Computed values

pristine W(110), reaction OctPO3H2 → C8H18O3P* + H* (by O-H scission; OctPO3H2 = octylphosphonic acid), lateral cell area: 1.48 nm²
functional: r2SCAN+rVV10
remark: crowded by its periodic images
atoms-in-molecules (AIM) charge of the reacting W atom at the transition state: 0.10 e
atoms-in-molecules (AIM) charge of the reacting O atom at the transition state: -1.45 e
atoms-in-molecules (AIM) charge of the reacting H atom at the transition state: 0.32 e

reaction Ru(EtCp)(dmpd)* + O* → Ru(CH3C(CH)CHC(CH2)CH3)(EtCp)* + OH* on Ru(0001) precovered with 5.0 O per nm², 1.59 nm² cell, dmpd: 2,4-dimethylpentadienyl
functional: harmonic transition-state theory on r2SCAN+rVV10//rev-vdW-DF2
remark: the same calculation in rev-vdW-DF2 missed its lab check on clean surfaces' barriers; may be too fast, as any rise to the separated fragments isn't counted
log10 of the forward rate constant in site⁻¹ s⁻¹ at 200 °C and unit coverages: 0.8
log10 of the forward rate constant in site⁻¹ s⁻¹ at 300 °C and unit coverages: 2.9
log10 of the forward rate constant in site⁻¹ s⁻¹ at 400 °C and unit coverages: 4.5

the reaction NH* → H* + N* on Si-terminated TiSi(210) (axes b < c < a)
functional: optB88-vdW//rev-vdW-DF2
remark: not checked against measurements
ΔEr (each adsorbed species calculated separately): 0.32 eV

a-In–Ga–Zn–O with cation ratio In:Ga:Zn = 1:3:6, O atom (neighbours Ga at 1.84 Å (which has 3 O), Ga at 1.93 Å (5 O), In at 2.14 Å (5 O); 5.65 Å from the defect) at an O vacancy holding one H (charge 0; as H on metal; the missing O was bonded to 1 Ga and 3 Zn; nearest metals Ga at 1.8 Å, Zn at 2.0 Å, Zn at 2.0 Å, Zn at 2.6 Å and In at 3.3 Å)
functional: HSE06 on r2SCAN geometries
remark: a learned potential made the glass; this form is never the stable one in HSE06
spin-up minus spin-down s-electron count in the atomic PAW sphere: 0.006 electrons
on-site p spin magnetisation within the PAW radius: 0.078 electrons